Simulation summary

When IrZrSr2O6 in P21/c is calculated with HSE, the largest absolute integrated magnetization in any Ir atomic sphere is 0.52 μB.